DFT results

Compound & Case & Theory & Remark & Result \\
\hline
gaseous TaEtCl⁺ & triplet, rearranged, cation of: chloro(ethyl)tantalum & ωB97X-D3(BJ) & - & Hirshfeld charge of the tantalum atom 0.81 e; Hirshfeld charge of the chlorine atom -0.01 e; unpaired spin population on tantalum from Hirshfeld analysis 1.83; unpaired spin population on chlorine from Hirshfeld analysis 0.04 \\
gaseous TaHF2⁺ & doublet, cation of: difluorohydridotantalum & ωB97X-D3(BJ) & - & Hirshfeld charge of the tantalum atom 1.25 e; Hirshfeld charge of the hydrogen atom -0.04 e; q$_{Hirshfeld}$ per F atom -0.10 e; unpaired spin population on tantalum from Hirshfeld analysis 0.98; unpaired spin population on hydrogen from Hirshfeld analysis 0.00; Hirshfeld spin population ρ$_{spin}$ of each F 0.01 \\
gaseous TaF2Cl3⁻ & doublet, anion of: trichlorodifluorotantalum & ωB97X-D3(BJ) & - & Hirshfeld charge of the tantalum atom 0.53 e; q$_{Hirshfeld}$ per F atom -0.26 e; minimum Hirshfeld charge on a single Cl atom -0.37 e; maximum Hirshfeld atomic charge q$_{max}$(Cl) -0.28 e; unpaired spin population on tantalum from Hirshfeld analysis 0.79; Hirshfeld spin population ρ$_{spin}$ of each F 0.01 \\
gaseous TaCl5(NH3)⁻ & doublet, anion of: amminepentachlorotantalum & ωB97X-D3(BJ) & - & Hirshfeld charge of the tantalum atom 0.37 e; minimum Hirshfeld charge on a single Cl atom -0.35 e; maximum Hirshfeld atomic charge q$_{max}$(Cl) -0.27 e; ammine ligand charge (Hirshfeld) 0.20 e; unpaired spin population on tantalum from Hirshfeld analysis 0.77; least positive Hirshfeld spin population of any chlorine atom 0.02 \\
gaseous TaO(OH)⁻ & doublet, anion of: hydroxooxotantalum & ωB97X-D3(BJ) & - & Hirshfeld charge of the tantalum atom -0.19 e; charge from Hirshfeld population analysis on the lone O bound to the central Ta -0.53 e; OH group charge (Hirshfeld) -0.28 e; unpaired spin population on tantalum from Hirshfeld analysis 0.99; Hirshfeld N$_{α}$ − N$_{β}$ for the terminal O on the central Ta -0.01; spin population (Hirshfeld) of the hydroxido ligand 0.01 \\
gaseous TaCl5(thf)⁺ & doublet, cation of: pentachloro(tetrahydrofuran)tantalum & ωB97X-D3(BJ) & - & Hirshfeld charge of the tantalum atom 0.60 e; minimum Hirshfeld charge on a single Cl atom -0.03 e; maximum Hirshfeld atomic charge q$_{max}$(Cl) 0.05 e; Hirshfeld charge on the tetrahydrofuran ligand 0.37 e; unpaired spin population on tantalum from Hirshfeld analysis 0.01; least positive Hirshfeld spin population of any chlorine atom 0.00 \\
gaseous TaCl2⁺ & triplet, cation of: tantalum dichloride & ωB97X-D3(BJ) & - & Hirshfeld charge of the tantalum atom 0.92 e; q$_{Hirshfeld}$ per Cl atom 0.04 e; unpaired spin population on tantalum from Hirshfeld analysis 1.93; Hirshfeld spin population ρ$_{spin}$ of each Cl 0.04 \\
gaseous TaF(OH)⁻ & triplet, anion of: fluoro(hydroxo)tantalum & ωB97X-D3(BJ) & a ground state's spin is unsure & Hirshfeld charge of the tantalum atom -0.40 e; Hirshfeld charge of the fluorine atom -0.33 e; OH group charge (Hirshfeld) -0.27 e; unpaired spin population on tantalum from Hirshfeld analysis 2.00; unpaired spin population on fluorine from Hirshfeld analysis 0.00; spin population (Hirshfeld) of the hydroxido ligand 0.00 \\
gaseous TaMe3 & name: trimethyltantalum & ωB97X-D3(BJ) & a ground state's spin is unsure & Hirshfeld charge of the tantalum atom 0.44 e; q$_{Hirshfeld}$ per Me ligand -0.14 e \\
gaseous TaO2Cl⁻ & doublet, anion of: chlorodioxotantalum & ωB97X-D3(BJ) & - & Hirshfeld charge of the tantalum atom 0.39 e; q$_{Hirshfeld}$ per O atom -0.53 e; Hirshfeld charge of the chlorine atom -0.33 e; unpaired spin population on tantalum from Hirshfeld analysis 0.98; Hirshfeld spin population ρ$_{spin}$ of each O 0.00; unpaired spin population on chlorine from Hirshfeld analysis 0.02 \\
gaseous TaHF2⁻ & doublet, anion of: difluorohydridotantalum & ωB97X-D3(BJ) & - & Hirshfeld charge of the tantalum atom -0.18 e; Hirshfeld charge of the hydrogen atom -0.21 e; q$_{Hirshfeld}$ per F atom -0.30 e; unpaired spin population on tantalum from Hirshfeld analysis 0.96; unpaired spin population on hydrogen from Hirshfeld analysis 0.03; Hirshfeld spin population ρ$_{spin}$ of each F 0.00 \\
gaseous TaBr2⁻ & triplet, anion of: tantalum dibromide & ωB97X-D3(BJ) & a ground state's spin is unsure & Hirshfeld charge of the tantalum atom -0.32 e; q$_{Hirshfeld}$ per Br atom -0.34 e; unpaired spin population on tantalum from Hirshfeld analysis 1.95; Hirshfeld spin population ρ$_{spin}$ of each Br 0.03 \\
gaseous TaHF & name: fluorohydridotantalum & ωB97X-D3(BJ) & a ground state's spin is unsure & Hirshfeld charge of the tantalum atom 0.41 e; Hirshfeld charge of the hydrogen atom -0.17 e; Hirshfeld charge of the fluorine atom -0.23 e; unpaired spin population on tantalum from Hirshfeld analysis 2.94; unpaired spin population on hydrogen from Hirshfeld analysis 0.04; unpaired spin population on fluorine from Hirshfeld analysis 0.03 \\
gaseous TaF3Cl⁻ & singlet, anion of: chlorotrifluorotantalum & ωB97X-D3(BJ) & - & Hirshfeld charge of the tantalum atom 0.22 e; q$_{Hirshfeld}$ per F atom -0.30 e; Hirshfeld charge of the chlorine atom -0.34 e \\
gaseous TaH3 & name: tantalum trihydride & ωB97X-D3(BJ) & - & Hirshfeld charge of the tantalum atom 0.48 e; q$_{Hirshfeld}$ per H atom -0.16 e; unpaired spin population on tantalum from Hirshfeld analysis 1.95; least positive Hirshfeld spin population of any hydrogen atom 0.00; max. Hirshfeld spin on any one H atom 0.02 \\
gaseous TaFCl⁺ & triplet, cation of: chlorofluorotantalum & ωB97X-D3(BJ) & - & Hirshfeld charge of the tantalum atom 1.07 e; Hirshfeld charge of the fluorine atom -0.12 e; Hirshfeld charge of the chlorine atom 0.05 e; unpaired spin population on tantalum from Hirshfeld analysis 1.94; unpaired spin population on fluorine from Hirshfeld analysis 0.02; unpaired spin population on chlorine from Hirshfeld analysis 0.04 \\